3/4-ML Cl-covered GaN(0001) (ML = one Cl per top Ga), ligand transfer Cl* + H(Me2amd) → Me2amd* + HCl (Me2amd = N,N'-dimethylacetamidinate), which hands Me2amd to a top Ga atom (originally bonded to 3 N and 2 Cl), 1.05 nm² surface cell by r2SCAN+rVV10 (remark: this method missed its lab check on barriers; a higher saddle may lie on the way; a lower path may exist; includes a rearrangement after desorption; the polar slab has an unscreened field; the saddle may be that of another motion) → overall barrier (largest rise from any state to a later one, desorption included) 1.53 eV
outward diffusion of O at the Pd(111) surface, the most weakly bound atom of an adsorbed layer of 10.1 O atoms/nm² (6 per cell), with the others left on the surface, from its most stable site up to 2.15 Å deep to that on the surface by rev-vdW-DF2 + harmonic transition-state theory (remark: not checked against measurements; a host atom moved far off its site; metastable, as a structure with a displaced host atom lies lower; the highest saddle may be that of a move along the surface; rough, as the saddle is mainly a motion of other atoms; the saddle leads to a state with another adatom moved) → log10 of the rate constant in s⁻¹ (200 °C) 5.4, log10 of the rate constant in s⁻¹ (300 °C) 6.8, log10 of the rate constant in s⁻¹ (400 °C) 7.8
Hf0.5Zr0.5O2 (polar orthorhombic, Pca2_1) co-doped with Gd on 6.25% and Si on 3.12% of cation sites, with charge-compensating vacancies on 1.56% of the O sublattice, stress-free, Zr15Hf14Gd2SiO63 SQS supercell, one configuration by HSE06 hybrid DFT (remark: not checked against measurements) → Hill bulk modulus 192 GPa, Hill shear modulus 93 GPa
zinc blende InP, nearest-neighbor Se_P–C_P pair, charge 0, Cs symmetry, atom: the defect's C, with 4 In as neighbours by r2SCAN meta-GGA → on-site force constant (stiffest axis, with all other atoms held) 12.7 eV/Å², on-site force constant (middle axis, with all other atoms held) 11.9 eV/Å², on-site force constant (softest axis, with all other atoms held) 11.0 eV/Å²
ZrO2(-111) (monoclinic, hydroxylated, bridging OH at 4.5 nm⁻²), Cl atom (bonded to Si) of intact adsorbed SiHCl3, at a coverage of 0.75/nm² by r2SCAN on r2SCAN+rVV10 geometries (remark: at best metastable, as a reacted form is lower; a bond of the surface opens) → Bader charge of Cl (ground state) -0.76 e, Bader charge of Cl (with the core hole, counting its charge) 0.02 e, adsorbate's gain of Bader electrons with the core hole (which overstates the charge transfer) 0.18
h-BN (space group P63/mmc), Mg on B's site next to O on N's site, at the measured lattice, charge -1, spin 1/2, about Cs symmetry, nucleus: Mg with 3 N at 1.92 to 2.29 Å and 1 O at 2.01 Å, part of the defect, 2.39 Å from the atom with the most spin by HSE06 hybrid DFT (remark: the isotropic part lacks core polarization) → principal ²⁵Mg hyperfine value (smallest in size) -45.9 MHz, principal ²⁵Mg hyperfine value (middle in size) -45.9 MHz, principal ²⁵Mg hyperfine value (largest in size) -57.9 MHz
amorphous In-Ga-Zn oxide (In:Ga:Zn = 10:1:1), In atom (bonded to 4 O; to 5 O without the defect; 2.50 Å from the defect) at an O vacancy (charge 0; the missing O was bonded to 4 In; nearest metals In at 1.4 Å, In at 2.1 Å, In at 2.2 Å, In at 2.5 Å and In at 3.8 Å) by r2SCAN meta-GGA (remark: not checked against measurements; a learned potential made the glass; it may ionize in a larger cell; with the core hole its sign may differ) → initial-state In 1s binding-energy shift (relative to its element's mean in the defect-free film) 0.45 eV, initial-state In 1s binding-energy shift (relative to the same atom without the defect) 0.36 eV
Al1 In1 P2 (space group No. 115), Co_In center, chemical potentials referenced to the elemental phases by rev-vdW-DF2 with HSE06 band edges (remark: not checked against measurements) → formation energy with Fermi level in mid gap 1.21 eV, most stable charge with Fermi level in mid gap -1 e